Simulation summary

[r2SCAN+rVV10] Pb on S's site in free-standing monolayer 2H-MoS2 (remark: a lower bound, as the guest's own compounds aren't counted; not checked against measurements): neutral dopant formation energy in Mo-rich conditions with fcc Pb as the dopant reference = 1.29 eV, neutral dopant formation energy in S-rich conditions with fcc Pb as the dopant reference = 2.68 eV
[rev-vdW-DF2] Ga on B's site beside a vacancy of N in free-standing monolayer h-BN (remark: not checked against measurements): formation energy when neutral (from solid Ga, α-B and N2 gas) = 8.18 eV